When Bi₃Ga₄P [R3m, rhombohedral] is calculated with HSE06 hybrid DFT (remark: doubtful: it includes the strain energy of another functional's geometry), the formation energy is -0.06 eV/atom.

When VOsPt2 [P4/mmm] is calculated with WC (remark: doubtful: it includes the strain energy of another functional's geometry), the formation energy is -0.28 eV/atom.

When TiTaMo2 [F-43m] is calculated with GGA-PBEsol, the formation energy is -0.07 eV/atom.

We ran GGA-PBEsol on NZr₂ [I4₁/amd, tetragonal] and found that its formation energy is -1.38 eV/atom.

When Ag₄AlTa [F4̄3m, cubic] is calculated with r2SCAN+rVV10, the formation energy is 0.56 eV/atom.

When AsFTe [P3m1, trigonal] is calculated with r2SCAN meta-GGA (remark: doubtful: it includes the strain energy of another functional's geometry), the formation energy is -0.84 eV/atom.

We ran GGA-PBEsol on Ca2IrCdC [P4/mmm] and found that its formation energy is -0.30 eV/atom.

When K₂P₂Pt [Cmcm, orthorhombic] is calculated with AM05, the formation energy is -0.51 eV/atom.

We ran HSE06 hybrid DFT on GaN₅Y₄ [C2/m, monoclinic] and found that its formation energy is -1.38 eV/atom.

When ordered AlAs₀.₂Sb₀.₈ [R3m, rhombohedral] is calculated with PET-MAD-S 1.6 (machine-learned potential), the formation energy is -0.31 eV/atom.

When GeO₈Si₂Sn [Immm, orthorhombic] is calculated with DFT-LDA, the formation energy is -2.46 eV/atom.

We ran PET-MAD-S 1.6 (machine-learned potential) on F₂H₄K₂MgZn [I4/mmm, tetragonal] and found that its formation energy is -1.25 eV/atom.

When MnCo5Sb [P4/mmm] is calculated with DFT-LDA (remark: doubtful: it includes the strain energy of another functional's geometry), the formation energy is 0.04 eV/atom.

When GeS₄Si₃Ti₄ [I4̄2m, tetragonal] is calculated with DFT-LDA, the formation energy is -1.14 eV/atom.

When CaO₉Sr₃Ta₂ [P3̄m1, trigonal] is calculated with OFR2, the formation energy is -3.10 eV/atom.

We ran MS0 on AlCaGaZn₂ [I4̄m2, tetragonal] and found that its formation energy is -0.34 eV/atom.

We ran GGA-PBEsol on AlGa₂H₃K₃Sb₃ [Cm, monoclinic] and found that its formation energy is -0.31 eV/atom.

We ran r2SCAN+SOC on Nb₈Pd [I4/mmm, tetragonal] and found that its formation energy is -0.10 eV/atom.

When Ge₃S₂Se₂Sn [R3m, rhombohedral] is calculated with SG4, the formation energy is -0.29 eV/atom.

We ran DFT-LDA on AlN₅Sc₃Y [I4mm, tetragonal] and found that its formation energy is -2.07 eV/atom.

When Mo₃PtRh₂ [P6̄m2, hexagonal] is calculated with MACE-MPA-0 (machine-learned potential), the formation energy is -0.12 eV/atom.

When I₆Li₂Zr [R3̄, rhombohedral] is calculated with PET-OMAD-S+D3(BJ) (machine-learned potential), the formation energy is -1.41 eV/atom.

When In3AlTe6 [Cm] is calculated with r2SCAN+D4, the formation energy is -0.41 eV/atom.

We ran rVV10 on RbSbZn [P6₃/mmc, hexagonal] (remark: doubtful: it includes the strain energy of another functional's geometry) and found that its formation energy is -0.42 eV/atom.